According to PET-OMat-S (machine-learned potential), CdZn3Se2Te2 (Pm) has a volume of 28.1 Å3/atom. At the DFT (r2SCAN) level, BaIn2PbO6 (R-3) shows an electron effective mass m* of 0.37 mₑ.